HSE06 ΔSCF on r2SCAN geometries run on zircon (ZrSiO4), V_Zr-V_O pair, charge -2, atom: O with 1 Si at 1.59 Å and 1 Zr at 2.07 Å, 2.2 Å from the defect (remark: such values missed their lab check) finished: core-level O 1s binding-energy shift (relative to the perfect crystal) = -1.88 eV
r2SCAN on r2SCAN+rVV10 geometries run on OH-terminated amorphous HfO2 (6.7 OH nm⁻²), surface O atom (bonded to 2 H and Hf; donating an H bond to O; 1.1 Å below the adsorbate-free surface's top heavy atom) beside intact adsorbed TaCl5, adsorbed at an areal density of 0.84/nm² (remark: one small patch, and a learned potential made the glass; a bond of the surface opens) finished: Bader charge of O (ground state) = -1.31 e, Bader charge of O (with the core hole, counting its charge) = -0.86 e
DFT (r2SCAN) run on beta-Si3N4 (space group P63/m), interstitial N, charge +1, on the N site with 3 Si at 1.73 Å finished: Bader charge of N (mean over 3 atoms 2.7 Å from the defect's centre) = -2.30 e, Bader charge of Si (one atom 2.8 Å from the defect's centre) = 3.08 e, Bader charge of N (mean over 2 atoms 2.9 Å from the defect's centre) = -2.30 e, Bader charge of Si (mean over 2 atoms 3.2 Å from the defect's centre) = 3.08 e, Bader charge of N (mean over 2 atoms 3.3 Å from the defect's centre) = -2.31 e, Bader charge of N (mean over 2 atoms 3.6 Å from the defect's centre) = -2.27 e
HSE06 on r2SCAN geometries run on non-crystalline InGaZnO4, Ga atom (bonded to 4 O at 1.85 to 1.86 Å), quenched, defect-free, sample ID 2 (remark: such values missed their lab check; a learned potential made the glass) finished: quadrupole coupling C_Q of ⁷¹Ga = 21.3 MHz
DFT (r2SCAN) run on MoSi2 (space group I4/mmm, tetragonal), C11b, tension ∥ [001], all other σij = 0 finished: lowest phonon frequency (over a small supercell's wavevectors without the translations, negative if imaginary, at 5% tensile strain) = 4.73 THz, lowest phonon frequency (over a small supercell's wavevectors without the translations, negative if imaginary, at 7.5% tensile strain) = 3.17 THz
LAK + Boltzmann transport run on ideal flat OsSi(110) surface in the CsCl-type phase, free of adsorbates, (1×1) slab (remark: the same calculation in r2SCAN missed its lab check on pure metals; may not be converged) finished: diffuseness 1 - p of electron scattering (share of drift momentum lost, 0 if specular) = 0.579, added resistivity times thickness per surface of a thick film (averaged over current directions) = 18.48 μΩ cm nm, added resistivity times thickness per surface of a thick film (current along [001]) = 7.13 μΩ cm nm, added resistivity times thickness per surface of a thick film (current along [1-10]) = 29.83 μΩ cm nm, diffuseness 1 - p of electron scattering (share of drift momentum lost, 0 if specular) (before relaxation) = 0.585, added resistivity times thickness per surface of a thick film (if it were fully diffuse) = 31.90 μΩ cm nm
DD-r2SCAN run on beta-Ga2O3, Rh_Ga defect, lowest formation energy configuration for each q (remark: not checked against measurements) finished: lowest principal value of the elastic dipole (positive if it expands the crystal) (charge 0) = 1.6 eV, middle principal value of the elastic dipole (positive if it expands the crystal) (charge 0) = 3.5 eV, highest principal value of the elastic dipole (positive if it expands the crystal) (charge 0) = 3.9 eV
PW6B95-D3(BJ)//ωB97X-D3(BJ) run on gas-phase reaction H2O + SiF(OSiH3)3 → HF + Si(OH)(OSiH3)3, second reactant: a molecular model of a fluoride; surface modeled: silica (remark: not checked against measurements) finished: activation enthalpy at 298 K (from separated reactants, singlet path) = 101.1 kJ/mol
optB88-vdW//rev-vdW-DF2 run on AlH(CH3) on Al-terminated Al3Ta(110) (remark: the same calculation in rev-vdW-DF2 missed its lab check) finished: formation energy (against Al(s) and CH4(g)) = -0.05 eV
hybrid DFT (HSE06) run on B4-type AlN with 50% of its cation sites occupied by Sc, columnar dopant ordering along the c axis, σ = 0, Al24Sc24N48 supercell, monodomain (remark: functionals disagree widely) finished: piezoelectric constant e33 = 3.54 C/m²
ωB97M-V//ωB97X-D3(BJ) run on gas-phase reaction Ru(chd)(CO)2 + B(OH)(OSiH3)2 → RuH(OB(OSiH3)2)(chd)(CO)2, second reactant: a molecular model of boron's hydroxyl; surface modeled: silica; chd: 1,3-cyclohexadiene (remark: not checked against measurements) finished: activation enthalpy at 298 K (from separated reactants, singlet path) = 70.6 kJ/mol
ωB97M-V without VV10//ωB97X-D3(BJ) run on gaseous GaCl2(Me-amd), name: dichloro(N,N'-dimethylacetamidinato)gallium finished: dipole moment = 6.57 D
DFT (r2SCAN) run on Si_2O≡Si dangling bond near the Si(001)/HfSiO4 interface, 0.6 Å into the Si from interface 2, the lower (001) face of Si against HfSiO4, total charge 0, reaction: Si• + H2 → Si-H + H (remark: one path at one site in one model; the released atom ends up bonded, not free; only H's modes are counted; the same calculation in HSE06 missed its lab check) finished: zero-point correction to the forward barrier (with hydrogen) = -0.115 eV, zero-point correction to the forward barrier (with deuterium) = -0.082 eV, zero-point correction to the reverse barrier (with hydrogen) = -0.164 eV, zero-point correction to the reverse barrier (with deuterium) = -0.116 eV, zero-point correction to the reaction energy (with hydrogen) = 0.049 eV, zero-point correction to the reaction energy (with deuterium) = 0.035 eV
hybrid DFT (HSE06) run on cubic InP (space group F-43m, cubic), V_In defect, charge 0, spin 1/2, about Cs symmetry, nucleus: P with 3 P at 2.25 Å, part of the defect, 5.2 Å from the atom with the most spin (remark: a lower, rearranged state exists; the state is in doubt) finished: net spin on the atom (in its Voronoi cell) = 0.001 electrons
DFT (r2SCAN) run on amorphous In-Ga-Zn oxide (In:Ga:Zn = 2:2:1), Zn atom (bonded to 4 O at 1.92 to 2.06 Å), defect-free, quenched sample 7 (remark: such values missed their lab check; a learned potential made the glass) finished: quadrupole coupling C_Q of ⁶⁷Zn = 16.0 MHz, field-gradient asymmetry η = 0.72
HSE06 ΔSCF on r2SCAN+rVV10 geometries run on amorphous Al2O3 with 7.2 F per nm², O atom (bonded to H and C; donating an H bond to F) of intact adsorbed acetic acid, coverage 0.90 per nm² (remark: not checked against measurements; one small patch, and a learned potential made the glass; the surface is metastable, as it has a lower form) finished: core-level O 1s binding-energy shift (relative to O bonded to H and C in gaseous AcOH) = 1.06 eV
PBE0-D3(BJ)//ωB97X-D3(BJ) run on gaseous Ir(OH), name: hydroxoiridium (remark: not checked against measurements; a ground state's spin is unsure) finished: adiabatic electron affinity = 1.23 eV
HSE06 (partly with r2SCAN force constants) + T-matrix and Boltzmann transport run on cubic diamond (C), Mg_i defect, charge state +2, free-carrier scattering neglected (remark: the same calculation in r2SCAN missed its lab check on dopants that give free carriers; from a small supercell, whose images affect the defect strongly) finished: lattice thermal conductivity at 300 K (1e17 defects/cm³) = 2590 W/(m K), lattice thermal conductivity at 300 K (1e18 defects/cm³) = 2410 W/(m K), lattice thermal conductivity at 300 K (1e19 defects/cm³) = 1580 W/(m K), lattice thermal conductivity at 300 K (1e20 defects/cm³) = 674 W/(m K), lattice thermal conductivity at 300 K (1e21 defects/cm³) = 260 W/(m K)
HISS run on alpha-Ge, Mn_Ge defect, total spin moment of 3 μB in the 0 charge state and 4 μB in the -1 charge state (remark: may be a broken-symmetry spin state; such barriers missed their lab check, and real ones can be far lower) finished: Marcus capture barrier (hole capture at charge -1) = 0.12 eV
r2SCAN on r2SCAN+rVV10 geometries run on densified amorphous SiO2, reaction Si-O + H2O → Si-OH + H-O of one molecule with one Si-O bond, at one 1.63 Å bond picked as typical, with the attacked Si bonded to 4 O, and the leaving O to 2 Si at an angle of 131° to the bond (remark: not checked against measurements; the glass is a bond-switching model; other bonds change too) finished: energy of the molecule beside the bond before it reacts (relative to the free gas and the empty glass) = 0.06 eV
RPBE//rev-vdW-DF2 run on atomic C adlayer on the Sc/Si-terminated ScSi(010) surface (c < a < b), supercell area of 1.16 nm² (remark: not checked against measurements; the surface itself rearranges) finished: mean formation energy per adsorbate (12.0 per nm², against CH4(g) and H2(g)) = 2.45 eV
DLPNO-CCSD(T)/CBS//B3LYP-D4 plus ωB97M-V/SMD solvation run on the aqueous reaction HCl + InCl2(SbH2)(H2O) → InCl3(H2O) + SbH3, undissociated molecules at 1 mol/L in pure water, no explicit solvent (remark: checked against only a few measurements) finished: Gibbs energy of reaction at 25 °C = -16.0 kJ/mol
r2SCAN+rVV10 run on MgCl2(10-14), ligand transfer Cl* + HCOOH → HCOO* + HCl, which hands HCOO to a top Mg atom (originally bonded to 5 Cl), 1.56 nm² cell finished: O-Mg distance at the transition state (a bond that the reaction forms) = 1.99 Å, H-Cl distance at the transition state (a bond that the reaction forms) = 1.31 Å, H-O distance at the transition state (a bond that the reaction breaks) = 1.84 Å, Cl-Mg distance at the transition state (a bond that the reaction breaks) = 2.74 Å, lower bound on the transition state's imaginary frequency = 100 cm-1
DFT-PBEsol run on bare Mo(110), band of the antisymmetric N-H stretch of NH2 bonded to two Mo (one mode per cell) at the reacting site after the step NH3 → NH2* + H* (NH3 dissociates at a bond to H), 1.1 nm² cell (remark: not checked against measurements; the product may have lower forms) finished: infrared intensity (per cell, field normal to the surface) = 0.0 km/mol
ωB97M-V/C-PCM//B3LYP-D4 run on cleavage of the Sn–O bond in the tin-oxo resist model cluster Sn(CH3)(OH)2-OSn(OH)2CH3 by aqueous HF, 3 additional explicit water molecules, 1 M etchant, pathway in which the metal first binds the incoming group (remark: this method missed its lab check; the metal has fewer neighbors than in many solids, so may react far more easily than its film; the metal may hold too few waters; ωB97M-V's barriers on metals are below measured ones; forms with a further bridge, which can be much lower, were left out) finished: Gibbs energy barrier at 25 °C (largest rise from the reactants or any minimum reached first) = 62.8 kJ/mol, log10 of the Eyring rate per bond in s⁻¹ (25 °C, 1 mol/L of etchant) = 1.8
ωB97M-V//ωB97X-D3(BJ) run on gas-phase oxidative addition Rh(acac)(cod) + HI → RhH(acac)(cod)I, acac: acetylacetonate, cod: 1,5-cyclooctadiene finished: Eckart tunneling factor at the highest transition state (100 °C) = 1, Eckart tunneling factor at the highest transition state (200 °C) = 1, Eckart tunneling factor at the highest transition state (300 °C) = 1, Eckart tunneling factor at the highest transition state (400 °C) = 1
DFT-PBEsol run on hydroxylated wurtzite ZnO(0001) (5.6 bridging OH/nm²), band of the O-H stretch of OH bonded to three Zn (3 modes per cell) at the reacting site before the step O-H* + MoO2Cl2 → O-MoO2Cl* + HCl, 1.1 nm² surface cell (remark: the slab has an unscreened polarization field) finished: mean length of the stretching bonds = 0.971 Å
HSE06+rVV10 on r2SCAN+rVV10 geometries run on one Ni atom on a free-standing 1H-MoSe2 monolayer with an Se tetravacancy, two adjacent sites vacant in both the top and bottom faces, adatom at its adsorption site, supercell with 77 sheet atoms finished: highest filled level relative to the vacuum (on the atom's side) = -5.68 eV, lowest empty level relative to the vacuum (on the atom's side) = -4.57 eV
r2SCAN on HSE06 geometries run on rutile TiO2 (space group P42/mnm, tetragonal), Fe_Ti defect, charge -2, spin 2, about D2h symmetry, nucleus: O with 2 Ti at 1.88 Å and 1 Fe at 2.04 Å, 2.04 Å from the atom with the most spin, mean of 2 alike finished: quadrupole coupling eQVzz/h of ¹⁷O = -1.74 MHz, net spin on the atom (in its Voronoi cell) = 0.048 electrons
scalar-relativistic MP2 run on an isolated pair of neutral He and Tc atoms, lowest electronic state found, relative to the separate atoms (remark: not checked against measurements) finished: interaction energy (0.07 Å apart) = 10160.8 eV, interaction energy (0.1 Å apart) = 5924.7 eV, interaction energy (0.125 Å apart) = 4095.9 eV, interaction energy (0.15 Å apart) = 2966.7 eV, interaction energy (0.2 Å apart) = 1732.5 eV, interaction energy (0.25 Å apart) = 1125.2 eV
PBE0-D3(BJ)//ωB97X-D3(BJ) run on gas-phase CrO2Cl2 + SiH2 → CrO2(SiH2Cl)Cl insertion intermediate, total spin 0, having both the existing and the new bonds (remark: not checked against measurements) finished: enthalpy at 298 K relative to the separated reactants = -112.8 kJ/mol
scalar-relativistic MP2 run on an isolated pair of neutral Al and Kr atoms, lowest electronic state found, relative to the separate atoms (remark: not checked against measurements) finished: interaction energy (0.25 Å apart) = 5559.4 eV, interaction energy (0.3 Å apart) = 3623.8 eV, interaction energy (0.35 Å apart) = 2468.1 eV, interaction energy (0.4 Å apart) = 1755.2 eV, interaction energy (0.45 Å apart) = 1296.2 eV, interaction energy (0.5 Å apart) = 980.3 eV